## a free-standing (101) film of 7 cation layers cut from non-polar orthorhombic (Pbcn) ZrO2, indexed on a 5.0 × 5.6 × 5.2 Å cell, bare
r2SCAN+rVV10 results
remark: not checked against measurements; the Pbcn crystal isn't quite a minimum
cation layer 1 effective coordination number (layers numbered from the higher-vacuum-level side): 5.1
cation layer 2 effective coordination number (layers numbered from the higher-vacuum-level side): 5.5
cation layer 3 effective coordination number (layers numbered from the higher-vacuum-level side): 5.7
cation layer 4 effective coordination number (layers numbered from the higher-vacuum-level side): 5.7
cation layer 5 effective coordination number (layers numbered from the higher-vacuum-level side): 5.7
cation layer 6 effective coordination number (layers numbered from the higher-vacuum-level side): 5.9

## a free-standing (100) film of 7 cation layers cut from polar orthorhombic (Pmn21) HfO2, indexed on a 3.4 × 5.1 × 3.8 Å cell, bare
r2SCAN+rVV10 results
remark: not checked against measurements; it may have no barrier to the lower form; only metastable
cation layer 1 effective coordination number (layers numbered from the surface, mean of top and bottom): 4.9
cation layer 2 effective coordination number (layers numbered from the surface, mean of top and bottom): 6.4
cation layer 3 effective coordination number (layers numbered from the surface, mean of top and bottom): 6.7
cation layer 4 effective coordination number (layers numbered from the surface, mean of top and bottom): 6.8

## free-standing Hf0.5Zr0.5O2 slab (parent phase: polar orthorhombic Pca21, orientation: (101), cation layers: 8), spontaneous polarization along c, Hf/Zr/Hf/Zr plane sequence, top and bottom surfaces each with 3 H2O added per 37 Å²
r2SCAN+rVV10 results
remark: not checked against measurements; it may have no barrier to the lower form; only metastable
effective co-ordination number of cation layer 1, counting inwards from the face with positive bound polarisation charge: 6.6
effective co-ordination number of cation layer 2, counting inwards from the face with positive bound polarisation charge: 6.6
effective co-ordination number of cation layer 3, counting inwards from the face with positive bound polarisation charge: 6.7
effective co-ordination number of cation layer 4, counting inwards from the face with positive bound polarisation charge: 6.5
effective co-ordination number of cation layer 5, counting inwards from the face with positive bound polarisation charge: 6.6
effective co-ordination number of cation layer 6, counting inwards from the face with positive bound polarisation charge: 6.5